Calculated properties

Y2ScIr4Ga3 (P-4m2) | DFT-r2SCAN | Fermi-level density of states 0.52 per eV per atom
SrYPt$_2$As$_2$ (No. 194) | DFT-r2SCAN | Fermi-level density of states 0.30 per eV per atom
V$_3$Mo$_3$B$_4$ (No. 38) | DFT-r2SCAN | Fermi-level density of states 0.47 per eV per atom
Ca$_3$Ag$_2$Ge$_4$ (No. 12) | DFT-r2SCAN | Fermi-level density of states 0.46 per eV per atom